Computed values

r2SCAN gives an In atom (bonded to 5 O; 3.03 Å from the defect) at interstitial H (charge +1; as a hydroxyl; nearest metals Ga at 2.3 Å, Ga at 2.7 Å, In at 2.8 Å, Zn at 2.9 Å and In at 3.0 Å) in amorphous InGaZnO4 (cooled at 3 K/ps) (remark: not checked against measurements; a learned potential made the glass; includes a lasting rearrangement of the glass; without the cell's charged background, about 0.2 eV higher per unit of positive charge; with the core hole its sign may differ) an initial-state contribution to the In 1s binding energy shift from the average over In atoms in the defect-free film of -0.06 eV and a defect-induced initial-state shift in the In 1s binding energy of the same atom of 0.04 eV.